strontium copper fluoride Sr2CuF6 (space group I4/mmm)
functional: DFT (r2SCAN)
volumetric mass density: 4.86 g/cm³
energy relative to competing phases: 79 meV/atom
cohesive energy of the solid: 4.79 eV atom⁻¹
experimental value: Sr2CuF6 (P-4b2): density = 4.29 g/cm³ (powder, direct density measurement)